First-principles data

- polar orthorhombic (Pca21) ZrO₂, ε_biax = -1%, (001) film, monodomain, axes: 1 long, 3 along P (P = 0 in fluorite): r2SCAN+rVV10 (remark: not checked against measurements) stiffness tensor element c11 419 GPa, stiffness tensor element c22 394 GPa, stiffness tensor element c33 391 GPa, stiffness tensor element c23 136 GPa, stiffness tensor element c13 126 GPa, stiffness tensor element c12 175 GPa
- 4H-SiC, interstitial Ru diffusion, path: the lowest for long-range travel within one plane, charge +2: r²SCAN (remark: a rival form or path lies close; not checked against measurements) migration volume ΔV_m = ∂E_m/∂P 5.8 Å³, strain derivative of the migration barrier for biaxial strain in the (001) plane (tensile positive) -87 meV/%, min. dE_m/dε over orientations (uniaxial stress ∥ [100], tensile ε > 0) -64 meV/%, maximum strain derivative of the migration barrier over orientations, uniaxial stress along [100] (tensile strain positive) 10 meV/%
- HNEt2 adsorbed on bare NiAl(110), non-dissociative adsorption, θ = 1.08 nm⁻²: vdW-DF2 (remark: the same calculation in r2SCAN+rVV10 missed its lab check) adsorption energy, defined as E(adsorbate/surface) − E(surface) − E(free adsorbate) -0.81 eV
- amorphous Ga-Zn oxide (Ga:Zn = 5:1), O atom (bonded to 3 Ga; 3.80 Å from the defect) at an O vacancy holding one H (charge -1; as H on metal; the missing O was bonded to 2 Ga and 2 Zn; nearest metals Ga at 1.4 Å, Ga at 1.7 Å, Ga at 2.1 Å, Ga at 3.0 Å and Ga at 3.6 Å): r²SCAN (remark: such values missed their lab check; a learned potential made the glass; metals trap two of the electrons, and in HSE06 such forms are almost never as stable as charge +1) ¹⁷O C_Q 5.91 MHz, electric field gradient asymmetry parameter 0.57